Calculations on Sn substituting for Al (site 1 of 2) in Ba2Al3 (P-1) (1 in 18) with r2SCAN meta-GGA yield an a of 6.927 Å, a b-axis length of 6.929 Å, a c lattice constant of 7.853 Å, an average distance from the impurity site to the 4 nearest atoms of 2.925 Å and a ΔV$_{atom}$/V$_{atom}$ of 0.843 %.
Calculations on NbCr$_{6}$Sn$_{3}$Ge$_{3}$ (#156) with GGA-PBEsol yield an E$_{f}$ of 0.06 eV/atom.
With vdW-DF2, we obtain for the (100) surface of VAlO3 (P21/m) (14.7 Å film) (remark: not the ground state) a maximum spin magnetic moment on a single atom of 1.867 μ_B.
Calculations on a (110)-oriented surface of ScTiCo$_{2}$ (#123) (t$_{film}$ = 8.4 Å) with PBEsol+DMFT yield a highest long-lived on-site d-electron moment in the paramagnetic (PM) phase of 0.238 μ_B, a largest equal-time local magnetic moment of any d shell of 1.645 μ_B and a quasiparticle mass enhancement of 1.387.
Calculations on the (11-20) surface of Zr2S3 (R-3) (9.2 Å film) with r2SCAN+SOC yield a density of states N(E) averaged over approximately E$_{F}$ ± 0.2 eV of 0.383 states/eV per atom.
With GGA-PBEsol, we obtain for La8SnBi3Te4 (R-3m) a density of states N(E) averaged over approximately E$_{F}$ ± 0.4 eV of 0.445 states/eV per atom.
Calculations on NiSe$_{2}$ (#164) with r2SCAN+D3(BJ) yield a density of states N(E) averaged over approximately E$_{F}$ ± 0.2 eV of 0.433 states/eV per atom and a mean Fermi velocity ⟨v$_{F}$⟩ of 4.905 10⁵ m/s.
With SOGGA, we obtain for a neutral Sn vacancy ($\mathrm{V_{Sn}}$) in Ba$_{3}$MnSn$_{2}$O$_{9}$ (#164) (cell size N$_{atoms}$ = 30) (remark: doubtful: the moment doesn't fit the electron count, so bands are partly filled on this k-mesh) a net spin magnetic moment per cell of 5.443 μ_B and a maximum spin magnetic moment on a single atom of 2.601 μ_B.
Calculations on NbW$_{4}$Mo$_{5}$ (#123) with r2SCAN meta-GGA yield an a of 3.168 Å and a c lattice constant of 15.89 Å.
Calculations on a neutral Rb self-interstitial ($\mathrm{Rb_{i}}$) in RbCl$_{2}$ (#139) (30-atom cell, Rb-rich growth conditions) with r2SCAN meta-GGA (remark: doubtful: this method may have relaxed the cell to another structure than the given one) yield a formation energy E$_{f}$ of -2.55 eV.
Calculations on Zr$_{4}$IrGa (#97) with r2SCAN+SOC yield a density of states N(E) averaged over approximately E$_{F}$ ± 0.2 eV of 0.873 states/eV per atom.
Calculations on Cu$_{2}$HgSnS$_{2}$Te$_{2}$ (#42) with BEEF-vdW yield a density of states N(E) averaged over approximately E$_{F}$ ± 0.4 eV of 0.223 states/eV per atom.